## intermetallic Ru2Pt [Immm], (001) face, 8.3 Å film
r²SCAN+D3(BJ)-ATM results
near-Fermi-level density of states (DOS, window half-width ≈ 0.2 eV): 1.658 states/eV per atom